TiSi(111)/Si(001) contact with Se dopant atoms on interfacial Si sites, 0.56×10¹⁴ per cm² by r2SCAN (remark: an idealized interface; this method failed its lab check) -> segregation energy (from the interior of Si) -2.63 eV, segregation energy (from the interior of TiSi) -1.96 eV, shift of the electron barrier (doped less clean) 0.05 eV